We ran HSE06-D3(BJ)//r2SCAN+rVV10 with a CCSD(T) cluster correction on the etch step (*Si)2SiF2 + HF(g) → (*Si)SiF3 + *SiH (HF breaking the Si-Si back bond; once the site has reacted with 1 F2) on Si(111) capped by a monolayer of F, one on each topmost Si (1.15 nm² cell) (remark: r2SCAN+rVV10 missed its lab check on barriers; an adsorbed atom starts beneath the surface; other bonds change too) and found that its Ea,rev is 2.60 eV.
We ran rev-vdW-DF2//r2SCAN+rVV10 on the etch step (*O)SiF3 + ClF3(g) → *OClF2 + SiF4(g) (ClF3 breaking the last Si-O back bond; once the site has reacted with 1 HF) on amorphous SiO2 with an areal fluorine density of 4.1 atoms/nm² (at the Si that starts bonded to F at 1.56, F at 1.57, F at 1.57 and O at 1.61 Å, whose 1.61 Å bond breaks, 1.45 nm² cell) (remark: r2SCAN+rVV10 missed its lab check on barriers; a lower path may exist; one patch of a glass that a learned potential made; one site of one small amorphous model; other bonds change too; the surface is metastable, as it has a lower form) and found that its ΔE‡_rev (adsorbed products → TS) is 0.56 eV.